Simulation summary

| Compound | Symmetry | Case | Theory | Lowest optical phonon frequency at Γ (imaginary shown as negative) [1/cm] |
|---|---|---|---|---|
| AlGaS2 | Cm | - | r²SCAN+D3(BJ) | 70.61 |
| Ge5Si3 | Pm | +1.2% biaxial strain in the (001) plane | r2SCAN meta-GGA | 69.69 |
| MgAg2GeO4 | I-4 | - | PET-MAD-S 1.6 (machine-learned potential) | 50.52 |
| Ga7PAs6 | I-4m2 | in the Ga7PSb6 lattice | r2SCAN meta-GGA | 43.08 |